According to DFT (PBEsol), a neutral Ti vacancy defect (next to 7 Co, 1 Ta and 6 Ti) in Ti6TaCo5 (space group Immm, #71) (supercell of 24 atoms) (remark: doubtful) has a net spin moment of the cell of 2.25 μB.
According to MS-PBEl, a neutral Hf vacancy defect in Mg2HfSnO6 (space group R3, #146) (supercell of 40 atoms) has a net spin moment of the cell of 4 μB and a largest spin moment on one atom of 0.634 μB.
At the DFT (r2SCAN) level, a neutral Hf vacancy defect (14-fold site) in Hf4O (space group R-3, #148) (supercell of 30 atoms) (remark: doubtful: the moment doesn't fit the electron count, so bands are partly filled on this k-mesh) shows a net spin moment of the cell of 0.913 μB and a largest spin moment on one atom of 0.102 μB.
According to PBEsol+SOC, Se substituting for Cu in CuSiO3 (space group Pmma) (1 in 8) (remark: not the ground state) has a net spin moment of the cell of 6.986 μB, a largest spin moment on one atom of 0.645 μB and a largest orbital moment on one atom, in size of 0.038 μB.
At the DFT (PBEsol) level, a neutral Al vacancy in YbAl3B4O12 (space group R32) (40-atom cell) (remark: 4f levels left out; 4f moments left out) shows a net spin moment of the cell of 3 μB and a largest spin moment on one atom of 0.317 μB.
At the DFT (PBEsol) level, Re substituting for Sn in rock-salt SnSe (space group Fm-3m) (1 in 16) (remark: doubtful: the moment doesn't fit the electron count, so bands are partly filled on this k-mesh) shows a net spin moment of the cell of 1.445 μB and a largest spin moment on one atom of 0.955 μB.
At the BLYP level, S-site P in RbSO4F (space group P-1, #2) (x_P = 25%) shows a net spin moment of the cell of 1 μB and a largest spin moment on one atom of 0.296 μB.
According to DFT (PBEsol), Te-site Bi (next to 4 Cd) in Cd4HgZnTe6 (space group R3, #146) (1/12 substitution) (remark: doubtful) has a net spin moment of the cell of 0.483 μB and a largest spin moment on one atom of 0.097 μB.
According to DFT (r2SCAN), O-site P in La2C2N4O (space group C2/c, #15) (1/6 substitution) has a net spin moment of the cell of 1 μB and a largest spin moment on one atom of 0.530 μB.
According to DFT (r2SCAN), Si-site Cr in MgSiO3 post-perovskite (space group Cmcm, #63) (x_Cr = 16.7%) has a net spin moment of the cell of 2 μB and a largest spin moment on one atom of 1.829 μB.
At the mBEEF level, O-site N (site 1 of 3) in SrAl2O4 (space group Ama2, #40) (x_N = 3.12%) shows a net spin moment of the cell of 1 μB and a largest spin moment on one atom of 0.554 μB.
According to hybrid DFT (HSE06), Pb substituting for Ti (site 3 of 5) in Ti5Cr2C2N5 (space group R3m) (20% Pb) has a net spin moment of the cell of 5.443 μB and a largest spin moment on one atom of 2.540 μB.